Calculated properties

When PdTe2Se4 (Cmmm) is calculated with r²SCAN+rVV10, the interband ε2 (3 eV) is 7.9 and the interband ε2 (5 eV) is 2.0. When orthorhombic VW₂Al (Ama2, orthorhombic) is calculated with r2SCAN, the interband ε2 (0.5 eV) is 84, the interband ε2 (0.75 eV) is 61, the interband ε2 (1 eV) is 49, the interband ε2 (1.25 eV) is 42, the interband ε2 (1.5 eV) is 38 and the interband ε2 (2 eV) is 28. When hexagonal ZrTa₆Sn₆ (P6/mmm, hexagonal) is calculated with r2SCAN, the interband ε2 (3 eV) is 17 and the interband ε2 (5 eV) is 14. When hexagonal Ti₃PdC₂ (P6₃/mmc, hexagonal) is calculated with r2SCAN, the interband ε2 (3 eV) is 16 and the interband ε2 (5 eV) is 9.6.